Computed values

| Crystal | Case | Functional | Remark | Result |
|---|---|---|---|---|
| a-SiO2 with an OH site density of 4.1 sites/nm² | reaction O-[C5H13O2Si]* + Hf(NMe2)4 → O-Hf(NMe2)3* + [C5H13O2Si]NMe2 (Hf(NMe2)4 = tetrakis(dimethylamido)hafnium) at a full inhibitor layer of trimethoxy(propyl)silane (bound by Si(nPr)(OMe)3 + H* → SiC5H13O2* + CH4O; 2.8 per nm²), 1.45 nm² cell | HSE06-D3(BJ)//r2SCAN+rVV10 | not checked against measurements; one patch of a glass that a learned potential made; the slab has a lower form | ETS relative to the separated reactants 2.30 eV; Ea from the adsorbed state 3.02 eV; energy of the adsorbed products relative to the separated reactants 1.11 eV; energy of the separated products relative to the separated reactants 0.16 eV |
| a-HfO2 with an OH site density of 6.7 sites/nm² | reaction O-H* + MoCl5 → O-MoCl4* + HCl at a full inhibitor layer of acetic acid (bound by AcOH + OH* → C2H3O2* + H2O; 6.7 per nm²), less one molecule per cell,, 1.19 nm² cell | rev-vdW-DF2//r2SCAN+rVV10 | not checked against measurements; a surface atom is drawn up, over an unknown barrier; from a constrained structure, not a true saddle; one patch of a glass that a learned potential made | ETS relative to the separated reactants 1.73 eV; Ea from the adsorbed state 2.94 eV; shift of the transition-state energy by the inhibitor, inhibited less uninhibited surface, each at its best site 3.36 eV |
| a-Si3N4 slab terminated by NH2 (4.3 nm⁻²) and NH (4.3 nm⁻²) | reaction [C5H8O2]H* + RuO4 → [C5H8O2]ORuO2(OH)* at a full inhibitor layer of pivalic acid (bound by tBuCOOH + NH2* → C5H9O2* + NH3; 3.4 per nm²), 1.16 nm² cell | rev-vdW-DF2//r2SCAN+rVV10 | not checked against measurements; an unconfirmed saddle; its edge-sharing tetrahedra may be unusually reactive; one patch of a glass that a learned potential made; the slab has a lower form | ETS relative to the separated reactants 0.96 eV |
| clean (111) surface of platinum | reaction HfCp2Cl2 → Hf(C5H5)Cl2* + C5H5* (HfCp2Cl2 = dichlorobis(cyclopentadienyl)hafnium), 1.07 nm² cell | rev-vdW-DF2//r2SCAN+rVV10 | r2SCAN+rVV10 missed its lab check on barriers; its electronic state is in doubt; the saddle covers only part of the step; the saddle may be that of another motion | ETS relative to the separated reactants -0.87 eV |
| bare W(110) | reaction [C4H3N]H* + HfCp(NMe2)3 → [C4H3N]Hf(C5H5)(NMe2)2* + HNMe2 (HfCp(NMe2)3 = (cyclopentadienyl)tris(dimethylamido)hafnium) at a full inhibitor layer of pyrrole (bound by pyrrole → C4H4N* + ½ H2; 4.7 per nm²), less one molecule per cell,, 1.48 nm² cell | rev-vdW-DF2//r2SCAN+rVV10 | not checked against measurements; from a constrained structure, not a true saddle | ETS relative to the separated reactants -0.18 eV; Ea from the adsorbed state 0.79 eV |
| amorphous Al2O3 with 7.2 OH per nm² | reaction [C2H5O]* + Mo(NtBu)2(NMe2)2 → NMe2* + [C2H5O]Mo(NtBu)2(NMe2) (Mo(NtBu)2(NMe2)2 = bis(tert-butylimido)bis(dimethylamido)molybdenum) at a full inhibitor layer of ethanol (bound by EtOH + OH* → C2H5O* + H2O; 5.4 per nm²), less one molecule per cell,, 1.11 nm² cell | r2SCAN+rVV10 | not checked against measurements; from a constrained structure, not a true saddle; one patch of a glass that a learned potential made; the constraint may raise the top; the slab has a lower form | ETS relative to the separated reactants 0.79 eV |
| bare Ru(0001) | reaction Ru(chd)(CO)3 → Ru(chd)(CO)2* + CO* (Ru(chd)(CO)3 = tricarbonyl(1,3-cyclohexadiene)ruthenium) at a full inhibitor layer of bis(dimethylamino)dimethylsilane (bound by SiMe2(NMe2)2 → SiC6H17N2* + ½ H2; 1.9 per nm²), less one molecule per cell,, 1.57 nm² cell | r2SCAN+rVV10 | not checked against measurements; an unconfirmed saddle | ETS relative to the separated reactants -3.83 eV; Ea from the adsorbed state 0.01 eV; shift of the transition-state energy by the inhibitor, inhibited less uninhibited surface, each at its best site 0.23 eV |
| clean (100) surface of TiN | reaction Ru(EtCp)2 → C14H17Ru* + H* (by C-H scission, on the surface's metal atoms; Ru(EtCp)2 = bis(ethylcyclopentadienyl)ruthenium) at a full inhibitor layer of butanal (bound by butanal → C4H7O* + ½ H2; 5.6 per nm²), less one molecule per cell,, 1.78 nm² cell | r2SCAN+rVV10 | not checked against measurements; a higher saddle may lie on the way; an unconfirmed saddle | ETS relative to the separated reactants 1.58 eV; Ea from the adsorbed state 2.27 eV; shift of the transition-state energy by the inhibitor, inhibited less uninhibited surface, each at its best site 1.26 eV |
| clean (110) surface of molybdenum | reaction MoO2(acac)2 → C10H13MoO6* + H* (by C-H scission; MoO2(acac)2 = bis(acetylacetonato)dioxomolybdenum), 1.54 nm² cell | RPBE//r2SCAN+rVV10 | r2SCAN+rVV10 missed its lab check on barriers; other bonds change too | ETS relative to the separated reactants -2.54 eV; highest energy barrier from a minimum lying on the path itself 0.22 eV |
| amorphous SiBCN containing 8 atomic percent hydrogen (modeled as Si28B24N54C8H10) | reaction Si-N + HF → Si-F + H-N of one molecule with one Si-N bond, at one 1.86 Å bond picked for a low transition state, with the attacked Si bonded to 3 N and 1 C, and the leaving N to 3 Si at angles of 107° and 119° to the bond | r2SCAN on r2SCAN+rVV10 geometries | barely checked against measurements; the glass is a bond-switching model; this glass's gap and easiest reactions may be those of defects; probably about 0.2 eV too low, to judge by coupled cluster on molecules; the attacked bond doesn't fully break | reaction barrier measured from the free molecule and the empty glass -0.59 eV; activation energy relative to the molecule's lowest-energy state next to the bond 0.17 eV |
| amorphous SiOₓ with x = 1.5 (modelled as Si44O66) | reaction Si-Si + NH3 → Si-NH2 + H-Si of one molecule with one Si-Si bond, at one 2.34 Å bond picked as typical, with the attacked Si bonded to 2 O and 2 Si, and the leaving Si to 4 Si at angles of 96°, 97° and 104° to the bond | r2SCAN on r2SCAN+rVV10 geometries | barely checked against measurements; the glass is a bond-switching model; probably about 0.2 eV too low, to judge by coupled cluster on molecules; the highest of 2 saddles | reaction barrier measured from the free molecule and the empty glass 2.82 eV |